Computed values

Calculations on AlGaAs2(112) [zincblende (110)] on top of BiFeO3(11-20) with r²SCAN+rVV10 yield a W_sep of 1.70 J/m^2, a shortest film–substrate distance of 1.75 angstrom and an interface dipole of 0.241 eV.

With r²SCAN+rVV10, we obtain for R-3c AlF3(10-14) on Pbam PbZrO3(100) a W_sep of 0.974 J/m^2, a shortest film–substrate distance of 1.83 angstrom and an interface dipole of 2.12 eV.

Calculations on P213 RhSi(111) on P42/mnm TiO2(110) with r²SCAN+rVV10 yield a shortest film–substrate distance of 1.71 angstrom and an interface dipole of -0.130 eV.

Calculations on rhombohedral ordered Sn0.125Ge0.875Te (space group #160) with HSE06 with spin-orbit coupling where it matters, over all directions yield a CBM effective mass of 0.22 m_e.

Calculations on Ta3AlC2 MAX phase with r2SCAN meta-GGA yield a shear elastic modulus of 170 GPa and an elastic modulus of 412 GPa.

With r²SCAN+rVV10, we obtain for Pnma SrCO3(101) on Pnma Cd2GeAs4(001) a W_sep of 0.270 J/m^2, a shortest film–substrate distance of 2.23 angstrom and an interface dipole of -0.651 eV.

Calculations on Cmce BaSiN2(010) on Pnma YScO3(100) with r²SCAN+rVV10 with HSE06 band edges yield a valence-band edge of BaSiN2 above that of YScO3 of 3.17 eV and a conduction-band edge of BaSiN2 above that of YScO3 of 1.01 eV.

Calculations on cubic Fe2MnSi (space group #225) with r2SCAN meta-GGA yield a ΔE_f of -0.18 eV atom⁻¹.